Simulation summary

alpha-cristobalite SiO2 (101) surface carrying 4.9 × 10¹⁴ single silanols/cm², band of the symmetric Ru-C stretch of CH bonded to two C and Ru (one mode per cell) at the reacting site before the step O-Ru(C5H5)* + H2O → O-Ru(OH)* + CpH (earlier: RuCp2 binds at O-H and loses Cp as CpH), 1.6 nm² cell by r²SCAN+rVV10 (remark: less sure, as it couples to atoms that were held) -> share of the named motion in the band 67 %
Si(100)-(2×1), with one OH and one H on each dimer, and every OH on the same side of the row, etch step (*Si)2(*SiH)Si(OH) + HBr(g) → (*Si)2(*SiH)SiBr + H2O(g) (HBr replacing OH), 1.18 nm² cell by transition-state theory on r²SCAN+rVV10 (remark: this method missed its lab check on barriers; a higher saddle may lie on the way; the saddle covers only a later part of the step; the surface is metastable, as it has a lower form) -> log10 of the rate of crossing the barrier in s⁻¹ (from the gas at 1 Torr, per free site, 25 °C) -0.1, log10 of the rate of crossing the barrier in s⁻¹ (from the gas at 1 Torr, per free site, 250 °C) 0.6, log10 of the rate of crossing the barrier in s⁻¹ (from the gas at 1 Torr, per free site, 600 °C) 1.1, log10 of the rate constant of crossing the barrier in s⁻¹ (from the adsorbed state, 25 °C) 2.8, log10 of the rate constant of crossing the barrier in s⁻¹ (from the adsorbed state, 250 °C) 7.1, log10 of the rate constant of crossing the barrier in s⁻¹ (from the adsorbed state, 600 °C) 9.3
reaction Co(iPr-amd)2* + H* → Co(iPr-amd)* + HiPr-amd* on Co(0001), HiPr-amd: N,N'-diisopropylacetamidine, iPr-amd: N,N'-diisopropylacetamidinate by r²SCAN+rVV10//rev-vdW-DF2 (remark: the same calculation in rev-vdW-DF2 missed its lab check; its magnetic state may differ from rev-vdW-DF2's; a lower minimum lies just before the saddle; DFT didn't follow the whole path) -> activation barrier from the separately adsorbed reactants 1.07 eV
fluorine-terminated anatase TiO2(101) with 5.2 terminal and 5.2 bridging F atoms per square nanometre, surface Ti atom (bonded to 2 F and 4 O, and to O of the adsorbate; 1.5 Å below the adsorbate-free surface's top heavy atom) beside intact adsorbed MeOH, coverage 0.86 per nm² by HSE06 ΔSCF on r²SCAN+rVV10 geometries (remark: its lab check passed, but had no case like this; its calibration, in a metal, may not carry over; functionals disagree widely; less sure for a transition metal in a compound) -> core-level Ti 2p3/2 binding energy (from the vacuum level of the adsorbate-free surface, calibrated to one measured line) 466.31 eV
SiH2I2(ads) → SiH2I(ads) + I(ads) on Mo3Si(110) (Si termination, O precoverage 17.0 nm⁻²), 1.35 nm² cell by optB88-vdW//rev-vdW-DF2 (remark: the same calculation in rev-vdW-DF2 missed its lab check on clean surfaces' barriers; the surface itself rearranges; the layer rearranges into a lower form than its reference; it may split as it lands; the layer has a lower arrangement that the search missed; counts from the reactant's rearranged layer; the top may be too high, as its layer is in a higher form than the reactant's; the search may have missed a lower arrangement of the layer; may include a further rebuilding of the surface; only an estimate, as no saddle converged) -> activation barrier from the adsorbed reactant 1.30 eV
Mo atom inserted into amorphous W2N, relaxed from the largest voids, mean over sites by PBEsol on r²SCAN geometries (remark: the same calculation in r2SCAN missed its lab check; a learned potential made the glass; an estimate, as the glass settled further at some sites; some hops end in hardly any well; single hops understate the barrier to diffusion) -> solution energy at the easiest hop's saddle (against bulk Mo) 1.54 eV
N2O(ads) → N2(ads) + O(ads) on Ru(0001) at a PhEt precoverage of 1.3 nm⁻², 1.59 nm² cell, PhEt: ethylbenzene by RPBE//rev-vdW-DF2 (remark: the clean surface's value is doubtful; the clean surface's cell may differ in width) -> energy of the transition state less that on the clean surface, both relative to the gas 0.12 eV
A-La2O3, Al_La-Ge_La pair, charge 0, spin 1/2, about C1 symmetry, nucleus: Al with 4 O at 1.77 to 1.86 Å, part of the defect, 3.21 Å from the atom with the most spin by hybrid DFT (HSE06) (remark: this charge is never the stable one; the isotropic part lacks core polarization) -> isotropic ²⁷Al hyperfine coupling a 7.93 MHz, axial ²⁷Al hyperfine coupling b (A∥ = a + 2b) 1.50 MHz
Cl:Si0.5Ge0.5(100)-(2×1) with both atoms of every dimer singly Cl-terminated, Al atom (in C4H10AlO; bonded to O and C, and to Cl of the surface) of reacted AlMe2(OiPr) (split into C4H10AlClO (with Cl from the slab, with no bond to the surface) and CH3 (on Ge)), coverage 0.82 per nm² by HSE06 ΔSCF on r²SCAN+rVV10 geometries (remark: its lab check passed, but had no case like this; one random arrangement of the alloy; its calibration, in a metal, may not carry over; other products may be lower) -> core-level Al 2p3/2 binding energy (from the vacuum level of the adsorbate-free surface, calibrated to one measured line) 79.67 eV
bare Ge(100), with buckled dimers (p(2×2)), C atom (bonded to O and Co; one of 5 alike) of intact adsorbed dicobalt hexacarbonyl tert-butylacetylene, coverage 0.78 per nm² by r²SCAN ΔSCF on r²SCAN+rVV10 geometries (remark: not checked against measurements; partly dissociated, with a bond stretched by over 18%; less sure, as electrons probably drifted into a level that the hole pulls down) -> core-level C 1s binding-energy shift (relative to C bonded to O and Co in gaseous CCTBA, a mean over 6 such atoms) -1.25 eV, final-state (screening) part of the C 1s shift (relative to C bonded to O and Co in gaseous CCTBA, a mean over 6 such atoms) -1.52 eV
pre-reactive complex for the protonolysis reaction IrCl3 + N2H4 → Ir(NH2NH)Cl2 + HCl in the gas phase, triplet by PW6B95-D3(BJ)//ωB97X-D3(BJ) (remark: not checked against measurements; a run didn't converge; strong spin-orbit coupling is left out) -> enthalpy at 298 K relative to the separated reactants -173.5 kJ/mol
MoCl4 + Al(C2H5)3 → Mo(C2H5)Cl3 + Al(C2H5)2Cl (gas-phase ligand exchange) by r²SCAN-D4//ωB97X-D3(BJ) (ωB97X-V for some structures) (remark: not checked against measurements; a far lower saddle may exist) -> transition-state enthalpy at 298 K (relative to the separated reactants, triplet path, step 2 of 2) -103.3 kJ/mol
fluorine-doped rutile GeO2 (P42/mnm), 1.04% O-site substitution, 7.5×10²⁰ cm⁻³, periodic array of neutral dopants, at the undoped r2SCAN lattice, no spin-orbit coupling by TASK on r²SCAN geometries (remark: not checked against measurements) -> band velocity relative to the undoped band's (corrected for the array's band folding, at the Fermi surface) 1, spectral weight kept by the unfolded band (at the Fermi surface) 98 %, share of the band on F (at the Fermi surface) 0.4 %, share of the band on the replaced atom before doping (at the Fermi surface) 0.4 %
Hf(NH3)Cl* → Hf(NH3)* + Cl* on Hf/N-terminated HfN(100) by optB88-vdW//rev-vdW-DF2 (remark: this method puts whole depositions too far uphill) -> reaction energy (each species adsorbed separately) 0.58 eV
a-In2O3, O atom (bonded to 4 In; 2.94 Å from the defect) at an O vacancy (charge +2; the missing O was bonded to 3 In; nearest metals In at 2.1 Å, In at 2.2 Å, In at 2.4 Å, In at 2.8 Å and In at 3.3 Å) by DFT (r2SCAN) (remark: such values missed their lab check; a learned potential made the glass) -> quadrupole coupling C_Q of ¹⁷O 2.73 MHz, field-gradient asymmetry η 0.20
monoclinic HfO2 in P2_1/c, C_O-Li_i pair, charge 0, spin 1/2, on the O site with 4 Hf at a mean 2.20 Å, about C1 symmetry, nucleus: O with 3 Hf at 2.07 to 2.17 Å and 1 Li at 2.08 Å, 2.79 Å from the atom with the most spin by r²SCAN on HSE06 geometries -> quadrupole coupling eQVzz/h of ¹⁷O 1.10 MHz, net spin on the atom (in its Voronoi cell) 0.021 electrons